Within r2SCAN meta-GGA, Ag3 Al1 Ga6 (P3̄m1) is found to have an average partial charge on silver by Bader partitioning of -0.16 e, an average partial charge on gallium by Bader partitioning of -0.07 e and an average partial charge on aluminum by Bader partitioning of 0.90 e.